| Compound | Case | Method | Remark | Result |
|---|---|---|---|---|
| gaseous GaClI2 | name: chlorodiiodogallium | B2GP-PLYP-D3(BJ)//ωB97X-D3(BJ) | not checked against measurements | AIE 9.53 eV; adiabatic electron affinity (AEA) 2.01 eV |
| gaseous ZrCl3Br | name: bromotrichlorozirconium | ωB97M-V//ωB97X-D3(BJ) | not checked against measurements | AIE 10.77 eV; VEA 1.21 eV; adiabatic electron affinity (AEA) 1.76 eV; VDE (anion) 2.32 eV |
| gaseous AlH2(iBu) | name: dihydrido(isobutyl)aluminium | r2SCAN-D4//ωB97X-D3(BJ) | - | AIE 8.37 eV |
| gaseous WF2Cl | name: chlorodifluorotungsten | CCSD(T)//ωB97X-D3(BJ) | not checked against measurements; a ground state's spin is unsure | AIE 8.41 eV |
| gaseous GeS | name: germanium monosulfide | ωB97M-V//ωB97X-D3(BJ) | not checked against measurements | AIE 9.83 eV; VEA 0.47 eV; adiabatic electron affinity (AEA) 0.61 eV; VDE (anion) 0.72 eV |
| gaseous SeH(iPr) | name: hydrido(isopropyl)selenium | ωB97M-V//ωB97X-D3(BJ) | not checked against measurements | AIE 8.60 eV |
| gaseous GaH2Br | name: bromodihydridogallium | B2GP-PLYP-D3(BJ)//ωB97X-D3(BJ) | not checked against measurements | AIE 10.11 eV; VEA 0.21 eV; adiabatic electron affinity (AEA) 0.76 eV; VDE (anion) 1.73 eV |
| gaseous ZrFCl | name: chlorofluorozirconium | r2SCAN-D4//ωB97X-D3(BJ) | not checked against measurements | AIE 7.20 eV; VEA 1.06 eV |
| gaseous Ge(NMe2)2 | name: bis(dimethylamido)germanium | B2GP-PLYP-D3(BJ)//ωB97X-D3(BJ) | not checked against measurements | AIE 7.32 eV; adiabatic electron affinity (AEA) 0.00 eV; VDE (anion) 0.40 eV |
| gaseous ZnEt(iPr) | name: ethyl(isopropyl)zinc | ωB97M-V//ωB97X-D3(BJ) | not checked against measurements | AIE 7.86 eV |
| gaseous PtI | name: platinum monoiodide | PBE0-D3(BJ)//ωB97X-D3(BJ) | not checked against measurements; includes a large, rough spin-orbit shift; the ion may have a lower form | AIE 8.74 eV |
| gaseous IrFCl2 | name: dichlorofluoroiridium | B2GP-PLYP-D3(BJ)//ωB97X-D3(BJ) | not checked against measurements; a ground state's spin is unsure | AIE 9.67 eV |
| gaseous Ru(NMe2) | name: (dimethylamido)ruthenium | B2GP-PLYP-D3(BJ)//ωB97X-D3(BJ) | not checked against measurements; a ground state's spin is unsure | AIE 6.78 eV |
| gaseous Se(NEtMe)(OH) | name: (ethylmethylamido)(hydroxo)selenium | PBE0-D3(BJ)//ωB97X-D3(BJ) | not checked against measurements; the ion is at best metastable | AIE 7.52 eV |
| gaseous Mg(SMe) | name: (methanethiolato)magnesium | ωB97M-V//ωB97X-D3(BJ) | not checked against measurements | AIE 6.97 eV |
| gaseous SMe | name: methanethiyl radical | CCSD(T)//ωB97X-D3(BJ) | - | AIE 9.22 eV; adiabatic electron affinity (AEA) 1.81 eV |
| gaseous GaCl2Br | name: bromodichlorogallium | r2SCAN-D4//ωB97X-D3(BJ) | not checked against measurements | AIE 10.65 eV; VEA 0.65 eV; adiabatic electron affinity (AEA) 2.06 eV; VDE (anion) 3.25 eV |
| gaseous S2 | name: disulfur | r2SCAN-D4//ωB97X-D3(BJ) | - | AIE 9.58 eV |
| gaseous SnCl(NMe2)2 | name: chlorobis(dimethylamido)tin | B2GP-PLYP-D3(BJ)//ωB97X-D3(BJ) | not checked against measurements; a ground state's spin is unsure | AIE 6.93 eV |
| gaseous BClBr | name: bromochloroboron | ωB97M-V//ωB97X-D3(BJ) | - | AIE 7.10 eV |
| gaseous Cl2O | name: dichlorine monoxide | B2GP-PLYP-D3(BJ)//ωB97X-D3(BJ) | - | AIE 10.76 eV |
| gaseous PF2Br | name: bromodifluorophosphine | r2SCAN-D4//ωB97X-D3(BJ) | not checked against measurements | AIE 10.14 eV; adiabatic electron affinity (AEA) 0.99 eV; VDE (anion) 3.36 eV |
| gaseous IrO2F2 | name: difluorodioxoiridium | ωB97M-V//ωB97X-D3(BJ) | not checked against measurements | AIE 10.90 eV |
| gaseous SiH3Br | name: bromosilane | r2SCAN-D4//ωB97X-D3(BJ) | - | AIE 10.47 eV |